Simulation summary

| compound | space group | system | theory | remark | result |
|---|---|---|---|---|---|
| (2×2) reconstruction of clean InP(111)A | - | reaction AsH2C(CH3)3(g) → AsHC(CH3)3* + H* (dissociative adsorption; AsHC(CH3)3 goes to the In atom and H to the P atom) at two bonded surface atoms (bare In and bare P), surface cell area 1.80 nm² | r²SCAN+rVV10 | - | Bader charge of the reacting In atom at the transition state 0.86 e; Bader charge of the reacting P atom at the transition state -0.73 e; Bader charge of the reacting As atom at the transition state 0.30 e; Bader charge of the reacting H atom at the transition state 0.01 e |
| antiferrodistortive strontium titanate | - | Zn substitutional on Ti, M_tot = 1 μ_B at q = -1, M_tot = 0 μ_B at q = -2 | DFT-HSE06 | one charge is never the lowest (negative U); depends on the cell's size; may include a distortion of the host itself; such energies were too low in their lab check | vertical emission energy if radiative (electron capture at charge -1) 1.57 eV; vertical photoionization energy (hole release from charge -1) 1.78 eV |
| alpha-alumina | R-3c | Tc substitutional on Al, charge +1, spin 3/2, about C3 symmetry, nucleus: Al with 6 O at 1.85 to 1.98 Å, 3.52 Å from the atom with the most spin, mean of 3 alike | DD-PBE0 on HSE06 geometries | - | quadrupole coupling eQVzz/h of ²⁷Al -1.61 MHz; net spin on the atom (in its Voronoi cell) 0.003 electrons |
| amorphous In-Ga-Zn oxide (In:Ga:Zn = 2:1:3) | - | O atom (neighbours Zn at 1.99 Å (which has 4 O), Zn at 2.04 Å (4 O), Zn at 2.06 Å (4 O), In at 2.21 Å (5 O); 3.72 Å from the defect) at interstitial H (charge -1; as H on metal; nearest metals Zn at 1.7 Å, Zn at 1.7 Å, Zn at 2.5 Å, Zn at 2.7 Å and In at 3.0 Å) | LAK on r²SCAN geometries | such values missed their lab check; a learned potential made the glass; usually not the lowest form at this charge; includes a lasting rearrangement of the glass | quadrupole coupling C_Q of ¹⁷O -0.91 MHz; field-gradient asymmetry η 0.45 |
| amorphous indium-gallium oxide (1:1 In:Ga) | - | In atom (bonded to 6 O; 3.24 Å from the defect) at interstitial H (charge -1; as a hydroxyl; nearest metals Ga at 2.4 Å, In at 2.5 Å, In at 2.6 Å, Ga at 3.1 Å and In at 3.2 Å) | DFT-r2SCAN | not checked against measurements; a learned potential made the glass; metals trap two of the electrons, and in HSE06 such forms are almost never as stable as charge +1; includes a lasting rearrangement of the glass; without the cell's charged background, about 0.2 eV higher per unit of positive charge; with the core hole its sign may differ | initial-state In 1s binding-energy shift (relative to its element's mean in the defect-free film) 0.19 eV; initial-state In 1s binding-energy shift (relative to the same atom without the defect) 0.04 eV |
| cubic TaC (tantalum carbide) | Fm-3m | vacancy-assisted Fe migration, Ta-site substitutional–vacancy pair, vacancy also on the Ta site | PBEsol on r²SCAN geometries | not checked against measurements; activation energies built on it missed their lab check | migration barrier (in all three dimensions) 4.43 eV; top of the highest hop in which the guest moves (above the lowest guest-vacancy pair) 1.67 eV |
| amorphous In-Ga-Zn oxide (In:Ga:Zn = 1:4:1) | - | Ga atom (with a share of the trapped electrons; neighbours O at 1.85, 1.91 and 2.02 Å; nearest metal In at 2.67 Å; 1.52 Å from the defect) at an O vacancy (charge 0; the missing O was bonded to 1 In, 1 Ga and 1 Zn; nearest metals Ga at 1.5 Å, In at 1.6 Å, Zn at 2.2 Å, Ga at 3.3 Å and Ga at 3.6 Å) | LAK on r²SCAN geometries | such values missed their lab check; a learned potential made the glass | quadrupole coupling C_Q of ⁷¹Ga 28.8 MHz; field-gradient asymmetry η 0.83 |
| cassiterite (tin dioxide) | - | In substitutional on Sn, charge 0, spin 1/2, about Cs symmetry, nucleus: Sn with 6 O at 2.01 to 2.17 Å, 2.17 Å from the atom with the most spin | DFT-HSE06 | the isotropic part lacks core polarization | principal ¹¹⁹Sn hyperfine value (smallest in size) 93.4 MHz; principal ¹¹⁹Sn hyperfine value (middle in size) 100 MHz; principal ¹¹⁹Sn hyperfine value (largest in size) 113 MHz |
| a-SiO2 with 4.1 surface OH sites per nm² | - | band of the O-H stretch of hydrogen-bonded OH bonded to Si (the higher in wavenumber of 2 such; one mode per cell) at the reacting site after the step O-H* + O-Ru(C5H5)* → (O)2Ru* + CpH (earlier: RuCp2 binds at O-H and loses Cp as CpH), 1.5 nm² supercell | rev-vdW-DF2 | one small patch, and a learned potential made the glass; the product may have lower forms | mean length of the stretching bonds 0.980 Å |
| aqueous cleavage of the Si-N bond of Si(NH2)(OH)2-NHSiH3 (a cluster model of silicon nitride) by the HO2⁻ anion with its O-O bond intact | - | 1 M etchant, 3 more waters treated explicitly, associative channel | ωB97M-V/C-PCM//B3LYP-D4 | this method missed its lab check | Gibbs energy of the reactant complex relative to the separated reactants (25 °C) -4.8 kJ/mol; Gibbs energy of the first transition state relative to the separated reactants (Si-O forms, 25 °C) 28.9 kJ/mol; Gibbs energy of the first intermediate relative to the separated reactants (adduct, 25 °C) 9.4 kJ/mol; Gibbs energy of the second transition state relative to the separated reactants (H transfer, 25 °C) 38.4 kJ/mol; Gibbs energy of the second intermediate relative to the separated reactants (adduct, 25 °C) 31.4 kJ/mol; Gibbs energy of the third transition state relative to the separated reactants (Si-N breaks, 25 °C) 29.1 kJ/mol |
| gaseous Sb(OEt)2 | - | name: diethoxoantimony | binary-encounter-Bethe (BEB) theory on G0W0 levels//ωB97X-D3(BJ) | not checked against measurements | electron energy at the peak of the ionization cross section 74 eV |
| interstitial H in amorphous In-Ga-Zn-O with an In:Ga:Zn atomic ratio of 1:1:4 | - | model 5 (156 atoms/cell) | HSE06 + transition-state theory with r²SCAN prefactors | a learned potential made the glass; the activation energy is too high, to judge by measurements | log10 of the defect's diffusivity in cm²/s (charge +1, at 100 °C) -17.8; log10 of the defect's diffusivity in cm²/s (charge +1, at 200 °C) -14.1; log10 of the defect's diffusivity in cm²/s (charge +1, at 300 °C) -11.7; log10 of the defect's diffusivity in cm²/s (charge +1, at 400 °C) -10.1 |
| ferroelectric lithium tantalate | R3c | Ce substitutional on Li | DD-RSH-CAM | - | distance from the Ce atom to its nearest neighbour, O (charge +3) 2.13 Å; displacement of the Ce atom from the lattice site (charge +3) 0.43 Å; distance from the Ce atom to its nearest neighbour, O (charge +2) 2.24 Å; displacement of the Ce atom from the lattice site (charge +2) 0.49 Å; distance from the Ce atom to its nearest neighbour, O (charge +1) 2.24 Å; displacement of the Ce atom from the lattice site (charge +1) 0.54 Å |
| the reaction Zn(C2H5)2* → Zn(C2H5)* + C2H5* on Ru(0001) precovered with 15.7 Zn per nm² | - | 1.02 nm² cell | harmonic transition-state theory on rev-vdW-DF2 | this method missed its lab check on clean surfaces' barriers; may be too fast, as any rise to the separated fragments isn't counted | log10 of the forward rate constant in s⁻¹ (200 °C) 10.5; log10 of the forward rate constant in s⁻¹ (300 °C) 10.7; log10 of the forward rate constant in s⁻¹ (400 °C) 10.9; log10 of the reaction probability per collision from the gas (300 °C) -1.4 |
| a-InGaZnO4 cooled at a rate of 270 × 10¹² K/s | - | Zn atom (with a share of the trapped electrons; neighbours O at 1.98, 2.17 and 2.20 Å; nearest metal In at 2.58 Å; 1.57 Å from the defect) at an O vacancy with one H 3.0 Å away (charge -1; as H on metal; the missing O was bonded to 1 In, 1 Ga and 1 Zn; the metals nearest to the vacant site are Zn at 1.6 Å, In at 2.0 Å, Ga at 2.5 Å, Zn at 3.1 Å and Zn at 3.5 Å) | DFT-r2SCAN | a learned potential made the glass; it may ionize in a larger cell; metals trap two of the electrons, and in HSE06 such forms are almost never as stable as charge +1; includes a lasting rearrangement of the glass | gain of s electrons in the atom's sphere (relative to the same atom without the defect) 0.10 |
| amorphous indium-zinc oxide (2:1 In:Zn) | - | Zn atom (bonded to 4 O; 3.55 Å from the defect) at an O vacancy holding one H (charge +1; as H on metal; the missing O was bonded to 2 In and 2 Zn; nearest metals Zn at 2.2 Å, Zn at 2.3 Å, In at 2.3 Å, In at 2.6 Å and In at 3.0 Å) | DFT-r2SCAN | such values missed their lab check; a learned potential made the glass | quadrupole coupling C_Q of ⁶⁷Zn 8.0 MHz; field-gradient asymmetry η 0.63 |
| GaN with 8.33% cation-site In doping in the layered-hexagonal (h-BN-type) phase, layers held planar | - | wz (0001) in-plane lattice, ε∥ = +3%, 1 SQS, Ga44In4N48 | r²SCAN+rVV10 | not checked against measurements | lattice constant a 3.303 Å; lattice constant c 4.816 Å |
| amorphous indium-gallium oxide (1:2 In:Ga) | - | In atom (neighbours O at 2.12, 2.13, 2.15, 2.15, 2.31 and 2.33 Å; nearest metal Ga at 3.11 Å; 4.89 Å from the defect) at an O vacancy (charge +1; the missing O was bonded to 1 In and 2 Ga; nearest metals Ga at 1.6 Å, In at 1.8 Å, Ga at 2.6 Å, Ga at 3.3 Å and In at 3.4 Å) | LAK on r²SCAN geometries | not checked against measurements; a learned potential made the glass; the isotropic part lacks core polarization; this form is never the stable one in HSE06 | isotropic ¹¹⁵In hyperfine coupling 34.4 MHz; principal ¹¹⁵In hyperfine value (smallest in size) 32.3 MHz; principal ¹¹⁵In hyperfine value (middle in size) 32.7 MHz; principal ¹¹⁵In hyperfine value (largest in size) 38.0 MHz |
| gaseous MoF3(NH2) | - | name: amidotrifluoromolybdenum | G0W0@ωB97X-D3(BJ)//ωB97X-D3(BJ) | not checked against measurements | binding energy of occupied level 7 (counted from the highest, with levels of like energy grouped) 14.8 eV; binding energy of occupied level 8 (counted from the highest, with levels of like energy grouped) 15.3 eV; binding energy of occupied level 9 (counted from the highest, with levels of like energy grouped) 15.8 eV; binding energy of occupied level 10 (counted from the highest, with levels of like energy grouped) 15.9 eV; binding energy of occupied level 11 (counted from the highest, with levels of like energy grouped) 16.2 eV; binding energy of occupied level 12 (counted from the highest, with levels of like energy grouped) 17.8 eV |
| cubic PtAl2 (platinum dialuminide) | Fm-3m | vacancy-assisted Sn migration, Al-site substitutional–vacancy pair, vacancy also on the Al site | PBEsol on r²SCAN geometries | not checked against measurements; activation energies built on it missed their lab check | migration barrier (in all three dimensions) 1.02 eV; top of the highest hop in which the guest moves (above the lowest guest-vacancy pair) 1.02 eV |
| TaN | P-6m2 | free-standing 1.3 nm thick (0001) film, 9 atomic layers, both faces Ta-terminated, with 6.7 F atoms/nm² adsorbed in an ordered layer on the top face, 300 K, current along [1-100] | PBEsol on rescaled r²SCAN geometries | not checked against measurements; a slightly lower magnetic state may exist | ballistic conductance per width 5.35 G₀/nm; ballistic conductance per cross-sectional area 0.321 ×10¹⁵ S/m²; ratio to the bulk's ballistic conductance per area 6.92; ratio to the bulk's conductivity (at the same constant relaxation time) 6.22 |
| GaN (gallium nitride) | - | Cd–Mg complex (Cd_{Ga}–Mg_{Ga}), M_tot = 1 μ_B at q = -1, M_tot = 0 μ_B at q = -2 | DFT-r2SCAN | the pair isn't bound at some charges; this method missed its lab check | transition level above valence band (-1/-2) 0.76 eV; transition level below conduction band (-1/-2) 1.60 eV |
| amorphous Ga-Zn oxide (Ga:Zn = 5:1) | - | O atom (bonded to 2 Ga and 1 Zn; 3.74 Å from the defect) at an O vacancy holding one H (charge +1; as H on metal; the missing O was bonded to 3 Ga; nearest metals Ga at 1.9 Å, Ga at 2.0 Å, Ga at 2.1 Å, Ga at 3.0 Å and Ga at 3.5 Å) | DFT-r2SCAN | not checked against measurements; a learned potential made the glass; without the cell's charged background, about 0.2 eV higher per unit of positive charge; with the core hole its sign may differ | initial-state O 1s binding-energy shift (relative to its element's mean in the defect-free film) -0.35 eV; initial-state O 1s binding-energy shift (relative to the same atom without the defect) -0.08 eV |
| AlN (aluminum nitride) | - | Ca–O complex (Ca_{Al}–O_{N}), charge +1, spin 1/2, about C1 symmetry, nucleus: Ca with 4 N at 2.16 to 2.86 Å and 1 O at 2.20 Å, part of the defect, 2.22 Å from the atom with the most spin | r²SCAN on HSE06 geometries | the isotropic part lacks core polarization | isotropic ⁴³Ca hyperfine coupling a -15.3 MHz; axial ⁴³Ca hyperfine coupling b (A∥ = a + 2b) -7.28 MHz |